First-principles data

We ran r2SCAN meta-GGA on Fe2Co2Ni in R3m and found that its density is 8.561 g/cm³, its mean distance to the nearest neighbour is 2.478 Å, its lattice constant a is 2.505 Å, its lattice constant c is 30.86 Å and its mean distance from the Ni site to its 12 nearest neighbours is 2.501 Å.
When ZrTiS4 in P-4m2 (at 6 GPa) is calculated with RPBE, the volume is 18.9 Å³ per atom.
When SnPb₂Se₃ in I4/mmm (under an applied pressure of 2 GPa) is calculated with DFT (PBEsol), the lattice constant a is 4.230 Å, the lattice constant c is 17.95 Å, the density is 7.960 g/cm³, the mean distance to the nearest neighbour is 2.962 Å, the shortest distance from Sn to its first shell of neighbours is 2.933 Å and the longest distance from Sn to its first shell of neighbours is 2.991 Å.
We ran PET-OMat-S (machine-learned potential) on CuCsRbBr₄ in I-4m2 and found that its formation energy is -1.20 eV per atom.
We ran MACE-MPA-0+D3(BJ) (machine-learned potential) on PbSiCl6 in C2 and found that its formation energy is -1.25 eV per atom.
When MoSSe in P-6m2 (sheared by +3.6% between the [1-100] and [11-20] axes) is calculated with DFT-LDA, the computed smallest direct gap is 1.000 eV.
We ran DFT (PBEsol) on beta-Pb₃P₂O₈ and found that its computed band gap is 3.25 eV.
We ran EAM (force field) on Al₂Ta in Fm-3m (remark: without LO-TO splitting) and found that its highest zone-center phonon is 193 cm⁻¹.
We ran DFT (PBEsol) on CoRb₃F₆ in I4/mmm and found that its volume is 18.9 Å³ per atom.
When Fe₄La₈O₁₇ in C2 is calculated with r2SCAN meta-GGA, the largest spin moment on one atom is 3.960 μB.
We ran DFT (PBEsol) on a two-dimensional crystal of MoS₂ (remark: without LO-TO splitting) and found that its highest zone-center phonon is 473 cm⁻¹.
When AgNO₂ in Imm2 (uniaxial [100] strain of +1.2%) is calculated with GW (G₀W₀@PBE), the computed band gap is 3.09 eV.